Calculated properties

HfZrRu2 (Fm-3m) was studied in r²SCAN, where its Bader partial charge averaged over Hf sites equals 1.55 e, its Bader partial charge averaged over Zr sites equals 1.58 e and its Bader partial charge averaged over Ru sites equals -1.56 e.
Within r²SCAN, CaCuSn (Pnma, #62) is found to have a Bader partial charge averaged over Ca sites of 1.36 e, a Bader partial charge averaged over Cu sites of -0.57 e and a Bader partial charge averaged over Sn sites of -0.79 e.
Within r²SCAN, La$_7$MgNi$_2$ (P4/mbm, #127) is found to have a Bader partial charge averaged over La sites of 0.59 e, a Bader partial charge averaged over Mg sites of -0.87 e and a Bader partial charge averaged over Ni sites of -1.62 e.
SnNbF$_6$ (C2/m, #12) was studied in r²SCAN, where its Bader partial charge averaged over Sn sites equals 1.74 e, its Bader partial charge averaged over Nb sites equals 2.73 e and its Bader partial charge averaged over F sites equals -0.75 e.